* gas-phase ion-pair formation e⁻ + AlMe2(NMe3) → AlMe2⁻ + NMe3⁺ + e⁻: PBE0-D3(BJ)//ωB97X-D3(BJ) (remark: not checked against measurements) thermochemical onset at 0 K 7.78 eV
* β-Si3N4(0001) with surface densities of 6.0 nm⁻² for NH2 and 6.0 nm⁻² for NH, band of the antisymmetric N-H stretch of NH2 bonded to Mo (mixed with the antisymmetric N-H stretch of NH2 bonded to Si; one mode per cell) at the reacting site after the step N-MoF5* + NH3 → N-MoF4(NH2)* + HF (earlier: MoF6 binds at N-H and loses F as HF; one surface proton had also moved), 1.5 nm² cell: rev-vdW-DF2 (remark: not checked against measurements; the product may have lower forms) per-cell infrared absorption intensity for light polarized normal to the surface 5.2 km/mol
* Ag substituting for Cu at the (101)[010] symmetric tilt grain boundary in θ-CuAl2, 1.08 solute atoms per nm²: r2SCAN + Landauer transport (remark: this method missed its lab check on pure metals' clean boundaries; a lower structure of the clean boundary exists; may not be converged) excess specific resistance relative to the clean boundary -0.008 fΩ m², ASR (area-specific resistance) 0.661 fΩ m², mean electron reflection probability 39.2 %, Landauer–Büttiker conductance per unit area 0.5935 ×10¹⁵ S/m²
* bare Ru(0001), reaction PC4H11O3* + PC4H10O3* → P2C8H19O5* + H2O* at a full inhibitor layer of butylphosphonic acid (bound by BuPO3H2 → PC4H10O3* + ½ H2; 5.7 per nm²), 1.57 nm² cell: r2SCAN+rVV10 (remark: this method missed its lab check on layers' densities and losses; other bonds change too; the products may lie far above their lowest places) ΔE_r (products adsorbed on the surface) 0.98 eV
* the reaction MoNF5* → MoF5* + N* on Mo/N-terminated β-Mo2N(001): r2SCAN+rVV10//rev-vdW-DF2 (remark: this method puts whole depositions too far uphill; may include the slab's own magnetism) reaction energy at infinite separation of the adsorbed species -1.48 eV
* one excess H2O in molecular or dissociated (2 OH) form in a-InGaZnO4 with its density lowered to 5.53 g/cm³, at a site beside a void where it rests at charge 0 as two hydroxyls, with O bonded to Ga at 1.97 Å, Zn at 2.01 Å, and O bonded to Ga at 1.90 Å, Ga at 1.91 Å: DFT-HSE06 (remark: a learned potential made the glass; not checked against measurements, and a related check on crystals missed; one site in one model; includes a lasting rearrangement of the glass) E_2OH − E_molecule -0.29 eV
* the gas-phase reaction TaEt5 → TaHEt4 + C2H4: transition-state theory on CCSD(T)//ωB97M-V (remark: not checked against measurements; the saddle lies below the separated products) decadic logarithm of k∞ in s⁻¹ at a temperature of 200 °C 2.0, decadic logarithm of k∞ in s⁻¹ at a temperature of 300 °C 3.9, decadic logarithm of k∞ in s⁻¹ at a temperature of 400 °C 5.2
* gas-phase reaction Ni(tfac)2 → Ni(tfac) + tfac, tfac: trifluoroacetylacetonato: ωB97M(2)//PBE0-D3(BJ) (remark: not checked against measurements; a ground state's spin is unsure) BDE at 298 K 375.1 kJ/mol
* gaseous GaMe2F, name: fluorodimethylgallium: r2SCAN-D4//ωB97X-D3(BJ) (remark: this method's mean absolute error is over its lab check's limit) vertical IP 9.92 eV
* the reaction TaCl5* + AlI3* → AlClI3* + TaCl4* on Al-terminated Al3Ta(110): harmonic transition-state theory on RPBE//rev-vdW-DF2 (remark: a bond is so stretched that an adsorbate may be little more than its pieces; the program warned about an electronic state; the path may rise further; a much lower path may exist; only an estimate, as no saddle converged; further bonds break past the saddle) log10 of the backward rate constant in site⁻¹ s⁻¹ at 300 °C and unit coverages -1.8
* non-crystalline Ga2O3, Ga atom (bonded to 5 O; to 4 O without the defect; 2.55 Å from the defect) at interstitial H (charge +1; as a hydroxyl; nearest metals Ga at 2.4 Å, Ga at 2.5 Å, Ga at 2.6 Å, Ga at 2.6 Å and Ga at 2.7 Å): HSE06 on r2SCAN geometries (remark: such values missed their lab check; a learned potential made the glass) ⁷¹Ga quadrupole coupling C_Q (eQV_zz/h) -21.9 MHz
* bare TiN(100), dicarbonyl(methylcyclopentadienyl)(nitrosyl)molybdenum adsorbed, 1.16 nm² cell: r2SCAN+rVV10 (remark: not checked against measurements) molecular adsorption energy, E(surface + molecule) − E(surface) − E(molecule) -2.95 eV
* C15 Al2Ca (Fd-3m): RPBE (remark: not checked against measurements) total EPC strength λ 0.351, λ_tr 0.341, Allen-Dynes logarithmic average phonon frequency 23.0 meV
* c-Si, F interstitial complexed with a Bi substitutional, charge 0, C3v symmetry, local vibrational mode: the only one, mainly a stretch of Si-F: PBEsol at r2SCAN's lattice vibrational wavenumber in the harmonic approximation using a cell with 64 sites and a single k point 539 cm-1
* the aqueous cleavage of the Si-O bond of Si(CH3)3-OSiH3 (a cluster model of a low-k organosilicate) by acid hydrolysis with H3O⁺, 3 further explicit waters, etchant at 1 mol/L, an alternative to the lowest path found, associative path: ωB97M-V/SMD//B3LYP-D4 (remark: this method missed its lab check; probably too high, as the hydronium must stay beside the bond) maximum Gibbs energy rise from the reactants or any minimum to a later transition state at 25 °C 99.1 kJ/mol
* Cl-covered Si0.5Ge0.5(100)-(2×1) in which both atoms of every dimer carry one Cl each, GeH4 adsorbed, 1.22 nm² cell: r2SCAN+rVV10 (remark: one random arrangement of the alloy) difference in cell dipole moment, after minus before adsorption (positive if its positive end points outward) -0.01 e Å, ΔE_ZPE of adsorption 0.02 eV, molar entropy of adsorption (harmonic) at 250 °C and 1 bar -97 J/(mol K)